ωB97M(2)//PBE0-D3(BJ) run on gas-phase reaction Sn(iPr)4 → Sn(iPr)3 + iPr finished: bond strength as the dissociation enthalpy at T = 298 K = 262.6 kJ mol⁻¹
r2SCAN-D4//PBE0-D3(BJ) run on gas-phase reaction HfCl3(NEt2) → HfCl3 + NEt2 (remark: not checked against measurements) finished: bond strength as the dissociation enthalpy at T = 298 K = 379.5 kJ mol⁻¹
ωB97M(2)//PBE0-D3(BJ) run on gas-phase reaction BMe2Et → BMeEt + Me (remark: not checked against measurements) finished: bond strength as the dissociation enthalpy at T = 298 K = 437.3 kJ mol⁻¹
ωB97M(2)//PBE0-D3(BJ) run on gas-phase reaction Zr(NMe2)3(NEtMe) → Zr(NMe2)2(NEtMe) + NMe2 (remark: not checked against measurements) finished: bond strength as the dissociation enthalpy at T = 298 K = 375.6 kJ mol⁻¹
CCSD(T)//PBE0-D3(BJ) run on gas-phase reaction PtCl2(cod) → PtCl(cod) + Cl, cod: 1,5-cyclooctadiene (remark: not checked against measurements) finished: bond strength as the dissociation enthalpy at T = 298 K = 351.6 kJ mol⁻¹
ωB97M-V//PBE0-D3(BJ) run on gas-phase reaction TeMeI → TeMe + I (remark: spin-orbit coupling is treated only roughly) finished: bond strength as the dissociation enthalpy at T = 298 K = 150.5 kJ mol⁻¹, Gibbs free energy of reaction at 298 K and 1 bar = 118 kJ mol⁻¹, Gibbs free energy of reaction at 500 K and 1 bar = 95 kJ mol⁻¹, Gibbs free energy of reaction at 700 K and 1 bar = 72 kJ mol⁻¹
ωB97M(2)//PBE0-D3(BJ) run on gas-phase reaction WOF4(py) → WOF4 + pyridine, py: pyridine (remark: this method missed its lab check) finished: bond strength as the dissociation enthalpy at T = 298 K = 119.5 kJ mol⁻¹
ωB97M-V//PBE0-D3(BJ) run on gas-phase reaction AlMe2(tBu) → AlMe2 + tBu (remark: not checked against measurements) finished: bond strength as the dissociation enthalpy at T = 298 K = 297.8 kJ mol⁻¹, Gibbs free energy of reaction at 298 K and 1 bar = 246 kJ mol⁻¹, Gibbs free energy of reaction at 500 K and 1 bar = 210 kJ mol⁻¹, Gibbs free energy of reaction at 700 K and 1 bar = 174 kJ mol⁻¹
ωB97M-V//PBE0-D3(BJ) run on gas-phase reaction P(nPr)3 → P(nPr)2 + nPr finished: bond strength as the dissociation enthalpy at T = 298 K = 302.5 kJ mol⁻¹, Gibbs free energy of reaction at 298 K and 1 bar = 241 kJ mol⁻¹, Gibbs free energy of reaction at 500 K and 1 bar = 197 kJ mol⁻¹, Gibbs free energy of reaction at 700 K and 1 bar = 154 kJ mol⁻¹
ωB97M(2)//PBE0-D3(BJ) run on gas-phase reaction HfCl4(NMe3) → HfCl4 + NMe3 (remark: not checked against measurements) finished: bond strength as the dissociation enthalpy at T = 298 K = 107.5 kJ mol⁻¹
ωB97M(2)//PBE0-D3(BJ) run on gas-phase reaction SnMe3(O2CH) → SnMe3 + O2CH (remark: not checked against measurements) finished: bond strength as the dissociation enthalpy at T = 298 K = 419.6 kJ mol⁻¹
r2SCAN-D4//PBE0-D3(BJ) run on gas-phase reaction Si(OMe)3(OtBu) → Si(OMe)2(OtBu) + OMe (remark: not checked against measurements) finished: bond strength as the dissociation enthalpy at T = 298 K = 481.7 kJ mol⁻¹
r2SCAN-D4//PBE0-D3(BJ) run on gas-phase reaction InCl2 → InCl + Cl (remark: not checked against measurements) finished: bond strength as the dissociation enthalpy at T = 298 K = 202.6 kJ mol⁻¹
PBE0-D3(BJ) run on the gas-phase reaction SiCl3 → SiCl2 + Cl finished: bond strength as the dissociation enthalpy at T = 298 K = 293.0 kJ mol⁻¹, reaction entropy change at 298 K, 1 bar = 127 J/(mol K)
ωB97M(2)//PBE0-D3(BJ) run on gas-phase reaction GeF4(NHMe2) → GeF4 + HNMe2 (remark: not checked against measurements) finished: bond strength as the dissociation enthalpy at T = 298 K = 93.5 kJ mol⁻¹
CCSD(T)//PBE0-D3(BJ) run on gas-phase reaction ScCl3(PMe3) → ScCl3 + PMe3 (remark: not checked against measurements) finished: bond strength as the dissociation enthalpy at T = 298 K = 155.9 kJ mol⁻¹